## regular Si–O bond near the interface between amorphous SiO2 and amorphous HfO2 on top of it, 1.3 Å into the amorphous SiO2 from interface 1, total charge 0, reaction: Si-O + HF → Si-F + H-O
RPBE results
remark: one path at one site in one model; an end point may not be fully relaxed; more than one step, with one saddle converged; not checked against measurements
energy at the top of the minimum-energy path relative to the unreacted neutral site and isolated HF: 1.94 eV

## a regular In-O bond near the interface of amorphous Al2O3 on amorphous In3GaZn2O8, 1.7 Å into the amorphous In3GaZn2O8 from interface 1, total charge 0, reaction: among the atoms of In-O + HF, a step that breaks In-O, Zn-O, O-Al and O-H and forms Ga-F, In-O, In-O and O-H
r2SCAN results
remark: one path at one site in one model; a more direct path may be much lower; not checked against measurements
energy at the top of the minimum-energy path relative to the unreacted neutral site and isolated HF: 0.72 eV